Relaxed structures from a DFT study of interstitial W in B4C (Cm)

They can include metastable forms and reference structures, such as a clean host or a free molecule. Learned potentials proposed many of the starting structures, and made any amorphous part.

A periodic cell (B96C24W, charge +5, net moment 1 μB), relaxed in HSE06 with forces of up to 0.84 eV/Å left:
121
Lattice="-4.8622 0 8.8409 -8.7521 -5.594 -0.0004 8.7521 -5.594 0.0004" pbc="T T T"
B 0.863 -9.741 0.51
B -3.515 -6.966 0.505
B 0.868 -7.046 0.508
B 5.158 -6.916 0.491
B -3.591 -4.271 0.492
B 0.927 -4.192 0.489
B 5.24 -4.225 0.506
B 0.929 -1.409 0.491
B -2.01 -9.291 1.327
B -2.009 -7.499 1.322
B -6.326 -6.457 1.31
B 2.358 -6.519 1.329
B -6.394 -4.674 1.327
B 2.425 -4.734 1.312
B -2.157 -3.724 1.275
B -2.159 -1.872 1.278
B -0.579 -10.252 1.429
B -4.943 -7.484 1.422
B 3.759 -7.487 1.428
B -0.58 -6.533 1.425
B -0.541 -4.779 1.405
B -4.993 -3.701 1.428
B 3.809 -3.705 1.424
B -0.548 -0.819 1.415
B 0.941 -9.739 2.267
B -7.664 -6.961 2.288
B -3.434 -6.974 2.252
B 0.94 -7.045 2.265
B 5.238 -6.935 2.274
B -3.51 -4.251 2.272
B 1.078 -4.235 2.288
B 5.318 -4.215 2.253
W -0.525 -2.802 2.347
B -2.551 -8.391 2.773
B 1.843 -5.645 2.804
B -6.908 -5.546 2.806
B -2.671 -2.794 2.836
B -4.331 -8.391 2.894
B -8.734 -5.558 2.935
B 0.021 -5.633 2.932
B -4.424 -2.8 2.923
C 1.066 -8.392 3.098
C -3.31 -5.604 3.077
C 5.441 -5.584 3.082
C 1.216 -2.798 3.172
B -0.279 -8.391 3.591
B -4.645 -5.602 3.576
B 4.105 -5.584 3.578
C -1.625 -8.39 4.072
C -5.982 -5.578 4.091
C 2.767 -5.609 4.09
C -1.557 -2.796 4.133
B -6.64 -8.392 4.415
C -4.997 -8.387 4.41
B 1.93 -8.392 4.422
C -9.485 -5.574 4.387
B -2.464 -5.61 4.404
C -0.733 -5.61 4.385
B 6.288 -5.58 4.406
C -5.102 -2.796 4.416
B 0.157 -2.799 4.575
B -1.58 -9.744 4.932
B -1.576 -7.037 4.929
B -5.899 -6.92 4.943
B 2.85 -4.269 4.943
B -1.624 -4.181 4.942
B -1.62 -1.411 4.942
B 2.805 -6.963 4.953
B -5.945 -4.224 4.952
B -8.871 -6.501 5.695
B -0.058 -6.498 5.744
B -8.811 -4.691 5.743
B -0.122 -4.689 5.69
B -3.014 -10.28 5.85
B -4.428 -9.3 5.768
B -7.381 -7.499 5.795
B -4.425 -7.485 5.77
B 1.358 -7.479 5.844
B -7.395 -3.705 5.846
B -4.449 -3.698 5.778
B 1.373 -3.682 5.796
B -4.449 -1.899 5.776
B -3.011 -6.501 5.851
B -3.041 -4.692 5.854
B -3.04 -0.9 5.855
B -1.489 -9.768 6.678
B -5.869 -6.954 6.698
B -1.484 -7.012 6.675
B 2.867 -6.97 6.698
B -5.885 -4.215 6.696
B -1.526 -4.17 6.689
B 2.881 -4.235 6.696
B -1.526 -1.423 6.688
B -5.026 -8.392 7.215
B -9.373 -5.61 7.192
B -0.618 -5.574 7.189
B -5.013 -2.796 7.223
B -6.817 -8.391 7.319
B -11.166 -5.588 7.309
B -2.412 -5.599 7.308
B -6.814 -2.796 7.312
C -1.385 -8.388 7.492
C -5.749 -5.589 7.517
C 3.007 -5.597 7.518
C -1.373 -2.796 7.497
B -2.739 -8.392 7.949
B -7.102 -5.598 7.971
B 1.653 -5.591 7.972
B -2.72 -2.797 7.973
C -4.073 -8.394 8.489
C -8.443 -5.612 8.479
C 0.311 -5.577 8.48
C -4.06 -2.799 8.523
B -4.851 -11.172 8.81
C -7.531 -8.392 8.798
B -0.547 -8.393 8.815
C -11.874 -5.577 8.8
B -4.849 -5.617 8.808
C -3.12 -5.612 8.798
C -7.606 -2.795 8.769
B -0.506 -2.799 8.825

A periodic cell (B96C24W, charge -4, net moment 2 μB), relaxed in HSE06 with forces of up to 0.47 eV/Å left:
121
Lattice="-4.8622 0 8.8409 -8.7521 -5.594 -0.0004 8.7521 -5.594 0.0004" pbc="T T T"
B -0.004 -5.607 0.002
B 8.725 -5.605 0.003
B 4.382 -2.809 0.014
B 4.044 -8.461 0.101
B 5.124 -6.977 0.44
B -3.5 -6.991 0.524
B 0.879 -7.028 0.527
B 0.86 -4.166 0.528
B 5.236 -4.241 0.512
B 0.881 -1.429 0.549
B 0.838 -9.771 0.554
B -3.655 -4.349 0.622
B -1.999 -9.315 1.347
B -1.983 -7.516 1.345
B 2.37 -4.689 1.348
B -0.586 -10.307 1.448
B -6.37 -6.505 1.38
B -0.564 -6.515 1.432
B 2.365 -6.47 1.364
B -6.428 -4.733 1.4
B -0.599 -4.72 1.446
B -2.073 -3.832 1.393
B 3.811 -3.705 1.446
B -1.906 -1.972 1.373
B -4.932 -7.501 1.455
B 3.765 -7.484 1.469
B -5.057 -3.775 1.512
B -0.549 -0.924 1.516
B 0.933 -7.011 2.244
B 5.31 -7.009 2.228
B 0.92 -9.754 2.296
B -3.412 -7.009 2.284
B -3.476 -4.283 2.304
B 0.926 -4.171 2.273
B 5.329 -4.235 2.27
B 0.959 -1.421 2.299
B -2.581 -2.85 2.749
B -2.482 -8.416 2.804
B -6.945 -5.599 2.825
B 1.801 -5.582 2.787
B -4.324 -8.413 2.92
B -8.733 -5.595 2.919
B 0.021 -5.611 2.898
B -4.382 -2.839 2.897
C 1.097 -8.335 3
C -3.304 -5.664 3.132
C 5.429 -5.628 3.073
C 1.07 -2.798 3.118
B 4.086 -5.627 3.534
B -0.311 -2.807 3.485
B -4.644 -5.553 3.584
B 0.023 -8.63 4.006
C -1.519 -8.447 4.09
C -5.985 -5.589 4.1
C 2.758 -5.573 4.068
C -1.631 -2.83 4.052
B 2.021 -8.347 4.258
B -6.805 -8.389 4.439
C -5.07 -8.395 4.41
C -9.515 -5.665 4.365
B -2.413 -5.633 4.418
C -0.695 -5.601 4.391
C -5.026 -2.816 4.372
B -2.473 -0.044 4.392
B -1.688 -9.777 4.922
B -1.526 -7.072 4.933
B 2.823 -6.958 4.907
B -1.566 -4.178 4.924
B -1.56 -1.47 4.907
B -5.922 -6.949 4.966
B -6.02 -4.209 4.957
B 2.815 -4.228 4.96
B -7.711 -3.627 5.32
B -8.9 -4.76 5.621
B -4.451 -3.729 5.732
B -4.35 -1.904 5.669
B -3.062 -10.345 5.83
B -4.448 -9.306 5.78
B -4.418 -7.502 5.774
B 1.386 -7.508 5.837
B -8.819 -6.536 5.75
B -2.989 -6.514 5.842
B -0.03 -6.467 5.761
B -3.013 -4.716 5.826
B -0.051 -4.687 5.754
B -2.986 -0.945 5.805
B -7.362 -7.479 5.866
B 1.379 -3.692 5.869
B -1.559 -9.817 6.641
B 3.134 -6.86 6.609
B -1.493 -6.997 6.665
B -5.84 -6.944 6.728
B -1.493 -4.184 6.674
B 2.882 -4.21 6.729
B -1.499 -1.452 6.668
B -5.833 -4.17 6.803
B -4.753 -2.752 7.13
B -4.949 -8.389 7.228
B -9.382 -5.645 7.208
B -0.595 -5.579 7.214
B -6.769 -8.383 7.34
B -11.184 -5.628 7.316
B -2.407 -5.599 7.312
C -1.438 -8.403 7.386
B -6.357 -2.499 7.432
C -5.704 -5.591 7.542
C 2.996 -5.56 7.511
W -8.086 -3.475 7.466
C -1.328 -2.812 7.5
B -7.093 -5.21 7.973
B -2.649 -2.798 8.015
B 1.684 -6.06 8.138
B -2.569 -8.464 8.259
C -4.007 -8.409 8.534
C -8.455 -5.678 8.515
C 0.289 -5.554 8.518
C -3.965 -2.788 8.543
C -7.059 -1.939 8.664
C -7.5 -8.405 8.83
C -11.903 -5.619 8.838
C -3.13 -5.588 8.821

A periodic cell (B96C24W, charge -4), relaxed in HSE06 with forces of up to 0.27 eV/Å left:
121
Lattice="-4.8622 0 8.8409 -8.7521 -5.594 -0.0004 8.7521 -5.594 0.0004" pbc="T T T"
C -7.032 -5.614 0.004
B -0.024 -5.602 0.001
B 8.732 -5.599 0.007
B 4.375 -2.821 0.02
B 4.077 -8.48 0.093
B 5.157 -6.992 0.427
B -3.51 -7.009 0.539
B 0.871 -7.018 0.526
B 0.863 -4.165 0.526
B 5.238 -4.248 0.518
B 0.849 -9.769 0.559
B -3.628 -4.353 0.587
B 0.88 -1.427 0.552
B 2.371 -4.698 1.346
B -2 -9.316 1.354
B -1.99 -7.519 1.353
B -6.371 -6.506 1.386
B -0.572 -6.511 1.434
B 2.363 -6.479 1.356
B -6.418 -4.729 1.404
B -0.592 -4.713 1.441
B -2.06 -3.817 1.37
B 3.807 -3.716 1.449
B -1.91 -1.957 1.376
B -0.58 -10.298 1.454
B -4.939 -7.512 1.462
B 3.767 -7.503 1.453
B -5.032 -3.783 1.523
B -0.549 -0.91 1.516
B 0.929 -7.01 2.245
B -3.441 -1.424 2.226
B 0.927 -9.747 2.304
B -7.796 -7.012 2.304
B -3.423 -7.017 2.292
B -3.467 -4.292 2.277
B 0.931 -4.173 2.272
B 5.326 -4.245 2.274
B -2.568 -2.852 2.741
B -2.491 -8.422 2.811
B -6.944 -5.593 2.832
B 1.803 -5.586 2.784
B -4.331 -8.419 2.926
B -8.732 -5.592 2.928
B 0.024 -5.609 2.898
B -4.374 -2.839 2.892
C 1.098 -8.328 3.013
C -3.312 -5.662 3.13
C 5.429 -5.64 3.074
C 1.071 -2.799 3.119
B 4.087 -5.626 3.538
B -0.301 -2.815 3.515
B -4.649 -5.545 3.603
B 0.008 -8.643 4.004
C -1.53 -8.457 4.091
C -5.992 -5.582 4.116
C 2.759 -5.567 4.066
C -1.63 -2.836 4.053
B 2.045 -8.342 4.263
B -6.805 -8.39 4.442
C -5.074 -8.395 4.414
C -9.512 -5.667 4.374
B -2.411 -5.637 4.416
C -0.692 -5.605 4.392
C -5.016 -2.834 4.364
B -2.471 -0.047 4.394
B -1.698 -9.782 4.927
B -1.518 -7.08 4.936
B 2.818 -6.946 4.912
B -1.562 -4.184 4.926
B -1.564 -1.477 4.915
B -5.929 -6.948 4.972
B -6.021 -4.206 4.985
B 2.813 -4.227 4.964
B -7.759 -3.605 5.305
B -8.895 -4.777 5.636
B -4.418 -3.709 5.721
B -4.332 -1.903 5.675
B -3.063 -10.349 5.833
B -4.453 -9.304 5.784
B -4.425 -7.497 5.78
B -8.83 -6.551 5.752
B -2.987 -6.515 5.841
B -0.014 -6.464 5.771
B -3.002 -4.713 5.824
B -0.05 -4.689 5.758
B -2.984 -0.95 5.808
B -7.37 -7.484 5.869
B 1.432 -7.475 5.85
B 1.378 -3.696 5.872
B -1.569 -9.831 6.638
B 3.157 -6.848 6.594
B -1.49 -6.996 6.673
B -5.856 -6.931 6.732
B -1.49 -4.186 6.677
B 2.877 -4.209 6.733
B -1.507 -1.457 6.672
B -5.786 -4.147 6.789
B -4.744 -2.758 7.126
B -4.973 -8.383 7.227
B -9.374 -5.65 7.216
B -0.589 -5.58 7.22
B -6.78 -8.382 7.345
B -11.183 -5.635 7.321
B -2.407 -5.599 7.313
C -1.45 -8.418 7.398
W -8.106 -3.407 7.401
B -6.361 -2.491 7.4
C -5.736 -5.566 7.544
C 3.01 -5.557 7.513
C -1.328 -2.819 7.504
B -7.154 -5.208 7.943
B -2.655 -2.794 8.003
B 1.701 -6.057 8.143
B -2.642 -8.436 8.154
C -4.035 -8.402 8.535
C -8.465 -5.716 8.527
C 0.302 -5.56 8.521
C -3.965 -2.785 8.546
C -7.034 -1.949 8.657
C -7.507 -8.411 8.838
C -3.138 -5.587 8.816

A periodic cell (B96C24W, charge +3, net moment 1 μB), relaxed in DD-RSH-CAM with forces of up to 0.16 eV/Å left:
121
Lattice="-4.8622 0 8.8409 -8.7521 -5.594 -0.0004 8.7521 -5.594 0.0004" pbc="T T T"
B 0.905 -9.722 0.511
B -3.506 -6.958 0.522
B 0.889 -7.048 0.512
B 5.337 -6.938 0.483
B -3.403 -4.246 0.491
B 0.905 -4.202 0.538
B 5.252 -4.223 0.508
B 0.904 -1.384 0.539
W -1.297 -2.735 0.575
B -1.986 -9.268 1.323
B -1.994 -7.491 1.337
B 2.388 -6.504 1.315
B -6.354 -4.693 1.322
B 2.41 -4.704 1.339
B -0.537 -10.206 1.411
B -4.938 -7.493 1.436
B 3.781 -7.515 1.414
B -6.348 -6.497 1.353
B -0.544 -6.545 1.425
B -4.947 -3.701 1.424
B 3.818 -3.711 1.43
B -0.473 -4.79 1.499
B -0.475 -0.759 1.503
B -2.028 -4.151 1.685
B -2.067 -1.284 1.774
B -3.41 -9.799 2.255
B 0.977 -9.743 2.266
B -7.76 -6.995 2.308
B -3.428 -6.986 2.274
B 0.975 -7.028 2.265
B 5.173 -6.979 2.32
B -3.508 -4.292 2.332
B 1.005 -4.189 2.305
B -2.542 -8.389 2.79
B -6.888 -5.573 2.79
B 1.881 -5.612 2.785
B -2.475 -2.801 2.777
B -4.344 -8.4 2.916
B -4.389 -2.832 2.895
B -8.663 -5.558 2.958
B 0.09 -5.619 2.951
C 1.098 -8.387 3.075
C -3.321 -5.658 3.141
C 5.569 -5.565 3.062
C 1.078 -2.796 3.093
B 4.19 -5.61 3.474
B -0.249 -8.386 3.57
B -4.649 -5.66 3.63
B -0.233 -2.806 3.678
C 2.859 -5.591 4.038
C -1.593 -8.392 4.07
C -5.993 -5.602 4.086
C -1.602 -2.798 4.105
C -5.072 -8.396 4.395
B 1.969 -8.39 4.372
B -11.15 -5.596 4.424
C -9.429 -5.588 4.41
B -2.421 -5.605 4.425
C -0.694 -5.598 4.401
C -5.068 -2.811 4.378
B 1.958 -2.805 4.416
B -1.553 -9.745 4.936
B -5.943 -6.96 4.945
B -1.555 -7.038 4.936
B 2.86 -6.947 4.884
B -5.922 -4.243 4.908
B 2.837 -4.243 4.924
B -1.566 -4.162 4.954
B -1.553 -1.441 4.958
B -0.054 -6.489 5.745
B -4.418 -1.894 5.738
B -3.005 -10.279 5.832
B -4.426 -9.292 5.758
B -7.382 -7.49 5.848
B -4.428 -7.494 5.759
B 1.391 -7.436 5.751
B -8.801 -6.503 5.772
B -3.002 -6.505 5.848
B -8.803 -4.698 5.751
B -0.056 -4.694 5.763
B -7.374 -3.725 5.767
B -4.428 -3.722 5.75
B 1.375 -3.717 5.84
B -3 -0.906 5.844
B -3.002 -4.696 5.851
B 2.895 -6.933 6.628
B -5.872 -4.246 6.644
B -1.493 -9.769 6.673
B -5.866 -6.971 6.687
B -1.486 -7.018 6.676
B -1.5 -4.172 6.7
B 2.889 -4.223 6.678
B -1.498 -1.425 6.701
B -6.875 -2.777 7.137
B -5.008 -8.392 7.206
B -9.366 -5.59 7.21
B -0.615 -5.596 7.207
B -5.006 -2.795 7.159
B -6.794 -8.395 7.318
B -11.16 -5.59 7.309
B -2.406 -5.603 7.314
C -1.449 -8.396 7.471
C -5.732 -5.587 7.515
C 3.03 -5.601 7.511
C -1.411 -2.798 7.539
B -2.792 -8.381 7.917
B 1.667 -5.53 7.942
B -7.088 -5.659 7.954
B -2.761 -2.797 8.024
C -7.816 -2.773 8.434
C -4.082 -8.385 8.5
C -8.416 -5.605 8.495
C 0.338 -5.578 8.489
C -4.117 -2.79 8.533
B -0.57 -8.407 8.745
B -4.838 -11.129 8.818
C -7.517 -8.388 8.802
C -11.877 -5.57 8.799
B -4.845 -5.636 8.823
C -3.127 -5.614 8.797
B -0.498 -2.798 8.837

A periodic cell (B96C24W, charge +2), relaxed in DD-RSH-CAM with forces of up to 0.20 eV/Å left:
121
Lattice="-4.8622 0 8.8409 -8.7521 -5.594 -0.0004 8.7521 -5.594 0.0004" pbc="T T T"
B 4.369 -2.798 0
B 0.904 -9.729 0.514
B 0.904 -7.052 0.513
B -3.501 -6.959 0.521
B 5.364 -6.941 0.489
B -3.384 -4.244 0.486
B 0.909 -4.206 0.534
B 5.253 -4.23 0.521
W -1.293 -2.801 0.521
B 0.911 -1.388 0.533
B -1.993 -9.287 1.341
B -1.992 -7.5 1.337
B -6.342 -6.487 1.347
B 2.407 -6.509 1.328
B -6.344 -4.682 1.326
B 2.411 -4.705 1.346
B -0.537 -10.223 1.416
B -4.934 -7.483 1.432
B 3.827 -7.497 1.424
B -0.538 -6.555 1.418
B -4.928 -3.686 1.426
B 3.817 -3.702 1.435
B -0.475 -4.806 1.493
B -0.475 -0.782 1.495
B -2.03 -4.174 1.676
B -2.026 -1.42 1.672
B 0.978 -9.747 2.264
B -7.756 -6.994 2.297
B -3.426 -6.981 2.273
B 0.976 -7.032 2.262
B 5.259 -6.901 2.338
B -3.498 -4.284 2.338
B 0.996 -4.192 2.299
B 5.327 -4.206 2.273
B -2.548 -8.39 2.79
B -6.892 -5.572 2.786
B 1.86 -5.614 2.785
B -2.456 -2.793 2.756
B -4.35 -8.391 2.907
B -8.669 -5.561 2.941
B 0.082 -5.624 2.939
B -4.357 -2.794 2.878
C 1.093 -8.389 3.072
C 1.079 -2.796 3.089
C -3.323 -5.659 3.15
C 5.425 -5.525 3.153
B -0.254 -8.39 3.568
B -4.652 -5.654 3.618
B 4.095 -5.535 3.617
B -0.236 -2.796 3.658
C -1.596 -8.391 4.072
C -5.994 -5.605 4.08
C 2.756 -5.584 4.082
C -1.596 -2.798 4.101
C -5.08 -8.391 4.395
B -11.174 -5.585 4.426
C -9.448 -5.588 4.397
B -2.42 -5.604 4.427
C -0.693 -5.599 4.399
B -6.78 -2.799 4.363
C -5.062 -2.796 4.361
B 1.948 -2.798 4.42
B -1.556 -9.746 4.939
B -5.949 -6.956 4.946
B -1.556 -7.037 4.937
B 2.84 -6.95 4.893
B -5.911 -4.24 4.891
B -1.561 -4.161 4.949
B 2.805 -4.233 4.947
B -1.56 -1.433 4.949
B -0.054 -6.493 5.745
B -8.805 -4.7 5.744
B -4.422 -3.713 5.734
B -4.42 -1.886 5.731
B -3.001 -10.277 5.849
B -4.433 -9.294 5.762
B -4.433 -7.494 5.759
B 1.386 -7.451 5.752
B -8.809 -6.498 5.766
B -3.002 -6.503 5.85
B -2.998 -4.692 5.848
B -0.055 -4.696 5.763
B -7.366 -3.736 5.751
B -7.388 -7.482 5.851
B 1.363 -3.704 5.854
B -2.998 -0.9 5.85
B 2.89 -6.942 6.63
B -5.862 -4.246 6.628
B -1.487 -9.765 6.678
B -5.87 -6.969 6.689
B -1.487 -7.017 6.678
B -1.494 -4.172 6.698
B 2.881 -4.22 6.689
B -1.496 -1.422 6.698
B -6.877 -2.797 7.118
B -4.995 -2.797 7.144
B -5.012 -8.391 7.209
B -9.361 -5.59 7.207
B -0.609 -5.597 7.207
B -6.799 -8.391 7.327
B -11.152 -5.586 7.316
B -2.401 -5.601 7.315
C -1.451 -8.39 7.477
C -5.721 -5.583 7.51
C 3.031 -5.605 7.511
C -1.396 -2.797 7.535
B -2.789 -8.388 7.928
B -7.077 -5.649 7.959
B 1.674 -5.542 7.961
B -2.744 -2.797 8.016
C -7.819 -2.799 8.403
C -4.083 -8.391 8.5
C -8.407 -5.611 8.487
C 0.342 -5.577 8.488
C -4.098 -2.796 8.517
B -0.557 -8.391 8.75
B -4.833 -11.141 8.822
C -7.516 -8.391 8.812
C -11.868 -5.57 8.803
B -4.834 -5.642 8.821
C -3.117 -5.617 8.803

A periodic cell (B96C24W, charge +6), relaxed in DD-RSH-CAM with forces of up to 0.43 eV/Å left:
121
Lattice="-4.8622 0 8.8409 -8.7521 -5.594 -0.0004 8.7521 -5.594 0.0004" pbc="T T T"
B 0.852 -9.756 0.514
B -3.51 -6.966 0.507
B 0.853 -7.028 0.513
B 5.151 -6.91 0.465
B -3.596 -4.279 0.468
B 0.917 -4.154 0.486
B 5.245 -4.225 0.507
B 0.92 -1.444 0.486
B -2.006 -9.297 1.333
B -2.005 -7.494 1.329
B -6.336 -6.485 1.313
B 2.346 -6.49 1.325
B -6.404 -4.701 1.323
B 2.414 -4.705 1.314
B -2.164 -3.703 1.266
B -2.164 -1.901 1.259
B -0.587 -10.271 1.434
B -4.94 -7.488 1.424
B 3.737 -7.476 1.403
B -0.59 -6.513 1.432
B -0.546 -4.722 1.42
B -5.015 -3.711 1.403
B 3.811 -3.701 1.427
B -0.549 -0.871 1.427
B 5.215 -6.924 2.245
B -3.536 -4.264 2.243
B 0.938 -9.748 2.267
B -7.697 -6.998 2.302
B -3.431 -6.973 2.255
B 0.934 -7.034 2.266
B 1.04 -4.195 2.302
B 5.322 -4.218 2.256
W -0.638 -2.799 2.513
B -2.545 -8.391 2.78
B -6.919 -5.566 2.811
B 1.83 -5.624 2.81
B -2.761 -2.799 2.775
B -4.321 -8.392 2.898
B -8.739 -5.558 2.937
B 0.015 -5.634 2.934
B -4.474 -2.8 2.9
C 1.06 -8.393 3.085
C -3.312 -5.598 3.07
C 5.441 -5.594 3.075
C 1.202 -2.797 3.219
B -0.281 -8.391 3.587
B -4.65 -5.599 3.566
B 4.102 -5.588 3.567
C -1.623 -8.39 4.08
C -5.986 -5.585 4.088
C 2.764 -5.601 4.085
C -1.73 -2.796 4.1
B -6.594 -8.393 4.418
C -4.968 -8.387 4.419
B 1.917 -8.391 4.412
C -9.488 -5.588 4.375
B -2.466 -5.607 4.397
C -0.737 -5.596 4.373
B 6.287 -5.584 4.399
C -5.122 -2.796 4.396
B 0.385 -2.793 4.785
B -1.579 -9.751 4.927
B -1.575 -7.03 4.925
B 2.796 -6.961 4.942
B -5.954 -4.225 4.941
B -1.644 -4.162 4.921
B -1.636 -1.432 4.923
B -5.861 -6.909 4.957
B 2.89 -4.281 4.955
B -8.877 -6.554 5.673
B -0.052 -6.477 5.731
B -8.804 -4.713 5.727
B -0.128 -4.639 5.668
B -4.395 -9.302 5.777
B -4.392 -7.486 5.779
B 1.352 -7.472 5.833
B -3.049 -4.684 5.849
B -7.402 -3.71 5.836
B -4.458 -3.696 5.761
B -4.457 -1.901 5.758
B -3.001 -10.29 5.85
B -7.309 -7.486 5.85
B -2.999 -6.492 5.853
B 1.441 -3.695 5.85
B -3.047 -0.908 5.851
B -1.476 -9.781 6.671
B -1.471 -7.001 6.668
B 2.865 -6.972 6.687
B -5.828 -6.946 6.716
B -5.889 -4.213 6.686
B -1.53 -4.151 6.684
B 2.922 -4.242 6.714
B -1.53 -1.442 6.685
B -4.985 -8.392 7.233
B -9.369 -5.636 7.186
B -0.615 -5.549 7.183
B -5.016 -2.796 7.209
B -11.168 -5.603 7.312
B -2.416 -5.585 7.311
B -6.82 -2.796 7.301
B -6.767 -8.391 7.36
C -1.377 -8.389 7.464
C -5.742 -5.576 7.518
C 3.014 -5.609 7.519
C -1.354 -2.797 7.499
B -2.708 -2.798 7.946
B -2.722 -8.387 7.958
B -7.098 -5.591 7.97
B 1.658 -5.598 7.969
C -4.051 -8.392 8.516
C -8.442 -5.623 8.469
C 0.314 -5.566 8.469
C -4.047 -2.798 8.489
C -7.612 -2.795 8.748
C -7.516 -8.392 8.81
B -0.551 -8.394 8.792
C -11.882 -5.598 8.803
B -4.855 -5.588 8.811
C -3.129 -5.59 8.802
B -0.495 -2.8 8.826
B -4.853 -0.009 8.81

A periodic cell (B96C24W, charge +5, net moment 1 μB), relaxed in DD-RSH-CAM with forces of up to 0.48 eV/Å left:
121
Lattice="-4.8622 0 8.8409 -8.7521 -5.594 -0.0004 8.7521 -5.594 0.0004" pbc="T T T"
B 0.862 -9.741 0.51
B -3.515 -6.965 0.505
B 0.866 -7.047 0.508
B 5.161 -6.915 0.492
B -3.591 -4.274 0.492
B 0.926 -4.189 0.487
B 5.239 -4.227 0.506
B 0.926 -1.413 0.489
B -2.01 -9.292 1.326
B -2.008 -7.5 1.32
B -6.328 -6.46 1.308
B 2.358 -6.52 1.328
B -6.394 -4.675 1.325
B 2.426 -4.734 1.31
B -2.156 -3.726 1.272
B -2.155 -1.874 1.277
B -0.58 -10.253 1.43
B -4.944 -7.483 1.422
B 3.76 -7.485 1.429
B -0.582 -6.531 1.425
B -0.542 -4.776 1.403
B -4.994 -3.701 1.428
B 3.808 -3.705 1.425
B -0.551 -0.821 1.415
B 0.942 -9.739 2.268
B -7.665 -6.966 2.287
B -3.432 -6.972 2.253
B 0.94 -7.045 2.267
B 5.241 -6.933 2.274
B -3.508 -4.253 2.272
B 1.079 -4.232 2.286
B 5.319 -4.216 2.254
W -0.543 -2.801 2.335
B -2.55 -8.391 2.774
B 1.843 -5.643 2.805
B -6.908 -5.549 2.806
B -2.669 -2.795 2.835
B -4.331 -8.39 2.897
B -8.735 -5.559 2.938
B 0.02 -5.629 2.936
B -4.422 -2.8 2.925
C 1.067 -8.392 3.098
C -3.308 -5.604 3.077
C 5.443 -5.584 3.082
C 1.218 -2.797 3.173
B -0.278 -8.391 3.591
B -4.645 -5.602 3.576
B 4.106 -5.585 3.577
C -1.625 -8.39 4.071
C -5.982 -5.577 4.09
C 2.767 -5.609 4.088
C -1.557 -2.795 4.132
B -6.64 -8.392 4.415
C -4.996 -8.387 4.41
B 1.929 -8.391 4.421
C -9.486 -5.575 4.387
B -2.464 -5.609 4.404
C -0.735 -5.61 4.384
B 6.288 -5.58 4.406
C -5.103 -2.797 4.413
B 0.16 -2.797 4.577
B -1.58 -9.742 4.932
B -1.578 -7.038 4.93
B -5.899 -6.917 4.944
B 2.849 -4.272 4.944
B -1.625 -4.178 4.942
B -1.622 -1.414 4.943
B 2.805 -6.962 4.952
B -5.946 -4.225 4.951
B -8.871 -6.5 5.697
B -0.059 -6.5 5.744
B -8.811 -4.69 5.742
B -0.121 -4.691 5.69
B -4.427 -9.301 5.767
B -7.38 -7.495 5.799
B -4.424 -7.486 5.769
B 1.357 -7.477 5.843
B -7.397 -3.705 5.846
B -4.45 -3.699 5.776
B 1.372 -3.685 5.8
B -4.448 -1.899 5.773
B -3.014 -10.279 5.85
B -3.013 -6.5 5.853
B -3.041 -4.69 5.855
B -3.041 -0.9 5.857
B -1.488 -9.766 6.679
B -5.865 -6.952 6.699
B -1.484 -7.013 6.677
B 2.869 -6.969 6.697
B -5.885 -4.216 6.696
B -1.525 -4.168 6.689
B 2.884 -4.236 6.697
B -1.526 -1.424 6.689
B -5.025 -8.392 7.217
B -9.374 -5.61 7.194
B -0.618 -5.574 7.191
B -5.013 -2.796 7.223
B -6.816 -8.39 7.323
B -11.167 -5.588 7.312
B -2.412 -5.598 7.311
B -6.815 -2.795 7.313
C -1.384 -8.388 7.493
C -5.748 -5.588 7.516
C 3.008 -5.598 7.517
C -1.37 -2.796 7.498
B -2.739 -8.392 7.951
B -7.101 -5.597 7.972
B 1.654 -5.592 7.974
B -2.718 -2.797 7.973
C -4.073 -8.394 8.49
C -8.443 -5.613 8.478
C 0.311 -5.577 8.48
C -4.059 -2.799 8.518
B -4.852 -11.173 8.81
C -7.532 -8.393 8.797
B -0.545 -8.392 8.814
C -11.875 -5.578 8.798
B -4.85 -5.616 8.808
C -3.121 -5.613 8.796
C -7.606 -2.795 8.765
B -0.506 -2.799 8.825
